Simulation summary

| formula | space group | system | functional | result |
|---|---|---|---|---|
| monoclinic As4Ni5 | P2_1/m | - | r2SCAN+rVV10 | ρ_calc 8.25 g/cc; cohesive energy (E_coh) 4.34 eV per atom; Fermi-level density of states 0.486 per eV per atom |
| monoclinic In2O5W2 | P2_1/c | - | r2SCAN | ρ_calc 8.53 g/cc; formation energy with respect to competing phases 35 meV per atom; cohesive energy (E_coh) 5.60 eV per atom; Fermi-level density of states 0.31 per eV per atom |
| Zr9CoPd9Pb8Bi | Imm2 | - | PBEsol | computed band gap 0.00 eV |
| Y2SbO5 | P-1 | - | r2SCAN+rVV10 | ρ_calc 5.82 g/cc; formation energy with respect to competing phases 95 meV per atom; cohesive energy (E_coh) 6.26 eV per atom |
| hexagonal GeMn3Mo2 | P6_3/mmc | - | r2SCAN | modulus of rigidity (G) 103 GPa; E-modulus 257 GPa |
| orthorhombic bixbyite Mn2O3 | - | - | HSE06 | net magnetic moment μ 0.00 μB/atom |
| monoclinic In4O5W | P2_1/c | - | r2SCAN | cell volume per atom 16.3 Å³ per atom |
| rhombohedral Co2HfO6Sn | R3 | - | r2SCAN+U+rVV10 | formation energy from the elements -2.22 eV per atom |
| tetragonal B2MnMo2 | P4/mbm | - | r2SCAN | K0 276 GPa |
| L12 Mn3Sb | - | double counting: fixed, kelvin: 600 | PBEsol+DMFT at 600 K with a fixed double counting | magnetic-ion contribution to the states at the poorer edge of the DMFT gap (0 if there is no gap or a wide band sets it) 0.00 %; average long-lived magnetic moment of the Mn atoms from DMFT 3.40 μ_B |
| trigonal CCuGe | P-3m1 | - | r2SCAN | ρ_calc 6.00 g/cc; formation energy with respect to competing phases 650 meV per atom; cohesive energy (E_coh) 4.48 eV per atom; Fermi-level density of states 0.12 per eV per atom |
| tetragonal AsAuBi2Th4 | P4/mmm | - | r2SCAN+rVV10 | formation energy from the elements -0.82 eV per atom |